An O atom (neighbours Ga at 1.84 Å (which has 4 O), In at 2.15 Å (6 O), In at 2.18 Å (4 O); 3.61 Å from the defect) at an O vacancy holding one H (charge -1; as H on metal; the missing O was bonded to 2 In and 1 Ga; nearest metals In at 1.8 Å, Ga at 2.1 Å, In at 2.4 Å, In at 3.5 Å and Ga at 3.5 Å) in amorphous InGaZnO₄ quenched at 270 K/ps was studied in LAK ΔSCF on r2SCAN geometries (remark: not checked against measurements; a learned potential made the glass; it may ionize in a larger cell; metals trap two of the electrons, and in HSE06 such forms are almost never as stable as charge +1; without the cell's charged background, about 0.2 eV higher per unit of positive charge), where its O 1s BE shift vs. mean O BE of the defect-free film equals -0.74 eV.
An O atom (neighbours In at 2.05 Å (which has 4 O), In at 2.07 Å (5 O), In at 2.12 Å (5 O); 2.22 Å from the defect) at an O vacancy (charge +2; the missing O was bonded to 2 In and 2 Ga; nearest metals In at 2.2 Å, In at 2.5 Å, Ga at 2.5 Å, Ga at 2.6 Å and In at 3.0 Å) in amorphous 2:1:1 indium-gallium-zinc oxide was studied in HSE06 ΔSCF on r2SCAN geometries (remark: not checked against measurements; a learned potential made the glass; includes a lasting rearrangement of the glass; without the cell's charged background, about 0.2 eV higher per unit of positive charge), where its O 1s BE shift vs. mean O BE of the defect-free film equals 0.11 eV.
Within PBEsol ΔSCF on HSE06 geometries, an O atom (bonded to 3 Al at 1.75 to 2.04 Å; 3.5 Å from the defect's centre; 3.3 Å into the amorphous Al2O3 from the interface) at interstitial H (charge -1; 2.0 Å into the amorphous Al2O3 from the interface) in a stack of amorphous Al₂O₃ with an amorphous ZrO₂ overlayer (remark: atoms' shifts narrowly missed their lab check; one small model of the interface; includes a wider rearrangement of the stack) is found to have an O 1s binding energy shift with respect to the same atom without the defect of -0.24 eV, an O 1s chemical shift due to initial-state effects, relative to the same atom in the defect-free system of -0.29 eV and a final-state relaxation contribution to the O 1s BE shift vs. the same atom with no defect of 0.05 eV.
An O atom (bonded to 3 Hf at 2.03 to 2.11 Å; 2.6 Å from the defect's centre; 5.2 Å into the amorphous HfO2 from the interface) at an O vacancy (charge 0; 4.2 Å into the amorphous HfO2 from the interface) in a stack of HfO₂ on (001) silicon was studied in r2SCAN ΔSCF on HSE06 geometries (remark: atoms' shifts narrowly missed their lab check; one small model of the interface), where its O 1s binding energy shift with respect to the same atom without the defect equals 0.01 eV.